Simulation summary

A neutral Ta vacancy defect (4-fold site) in TaMoS$_{3}$Te (Pm, monoclinic) (24 atoms per supercell) was studied in HISS, where its density of states within about 0.4 eV of the Fermi level equals 0.160 states/eV per atom.

Within DFT-r2SCAN, W2Os4GaSn (P4/mmm) is found to have a density of states within about 0.4 eV of the Fermi level of 0.667 states/eV per atom.

FeCo$_{5}$Al$_{6}$ (Cmmm, orthorhombic) was studied in DFT (LDA), where its density of states within about 0.4 eV of the Fermi level equals 0.459 states/eV per atom.

Within HSE12, LaB4C4 (P-6m2) is found to have a density of states within about 0.4 eV of the Fermi level of 0.249 states/eV per atom.

Within DFT-PBEsol, Sr$_{3}$IrO$_{6}$ (C2/m, monoclinic) (remark: doubtful: two programs disagree under PBEsol) is found to have a density of states within about 0.4 eV of the Fermi level of 0.343 states/eV per atom.

Within AM05, FePt$_{2}$Pd$_{2}$Ni$_{3}$ (P2/m, monoclinic) is found to have a density of states within about 0.4 eV of the Fermi level of 1.282 states/eV per atom, a spin polarisation near the Fermi level of -52.99 % and a largest spin moment on one atom of 3.048 μB.

A neutral Nb vacancy defect in TaNb$_{4}$Ga$_{3}$ (C2/c, monoclinic) (32 atoms per supercell) was studied in DFT-PBEsol, where its density of states within about 0.4 eV of the Fermi level equals 0.676 states/eV per atom.

Within HSEsol, vanadium-site Pb in A15 V$_{3}$Ir (1 in every 24 substituted) is found to have a density of states within about 0.4 eV of the Fermi level of 0.447 states/eV per atom.

Within DFT-HSE06, Mo$_{3}$VS$_{3}$Se$_{5}$ (P3m1, trigonal) is found to have a density of states within about 0.4 eV of the Fermi level of 0.108 states/eV per atom, a spin polarisation near the Fermi level of 19.96 % and a largest spin moment on one atom of 1.186 μB.

Within r²SCAN+SOC, C-site N (site 4 of 4) in Ta$_{7}$VC$_{8}$ (P$\bar{1}$, triclinic) (1 in every 16 substituted) is found to have a density of states within about 0.4 eV of the Fermi level of 0.324 states/eV per atom.

Within r²SCAN+SOC, a neutral In vacancy defect (site 2 of 2) in MoPt$_{12}$In$_{3}$ (P4/mmm, tetragonal) (32 atoms per supercell) is found to have a density of states within about 0.4 eV of the Fermi level of 0.700 states/eV per atom.

Within optB88-vdW, MgRh$_{3}$Zn$_{2}$O$_{8}$ (R$\bar{3}$m, rhombohedral) is found to have a density of states within about 0.4 eV of the Fermi level of 0.498 states/eV per atom.

Within DFT-r2SCAN, a neutral Ga vacancy defect in V$_{6}$Ga$_{2}$C (I4/mmm, tetragonal) (36 atoms per supercell) (remark: doubtful: the average over energy may be far from the value at the Fermi level itself, and can even change the other way) is found to have a density of states within about 0.4 eV of the Fermi level of 0.726 states/eV per atom.

A neutral La vacancy in LaAuAs (P3m1) (27-atom cell) was studied in DFT-HSE06, where its density of states within about 0.4 eV of the Fermi level equals 0.342 states/eV per atom.

IrWO$_{5}$ (Amm2, orthorhombic) was studied in DFT-PBEsol, where its density of states within about 0.4 eV of the Fermi level equals 0.279 states/eV per atom, its shear modulus (Hill average) equals 90.63 GPa, its Young's modulus (Hill average) equals 239.7 GPa and its Poisson's ratio (Hill average) equals 0.322.

Y2IrGa3 (P63/mmc) was studied in r²SCAN+SOC, where its density of states within about 0.4 eV of the Fermi level equals 0.404 states/eV per atom.